Computed values

- hexagonal La2O3(0001) dosed from the pristine state to 11.6 adsorbed HCl per nm², cell area 1.20 nm²: r²SCAN+rVV10 (remark: a rebuilt layer, which a real surface needn't reach; from a provisional projection) arithmetic mean of the H-O ICOHP over added H atoms bonded to 1 O -9.39 eV, ICOBI-derived mean bond order of H–O bonds formed by added H having 1 O in the first coordination shell 0.78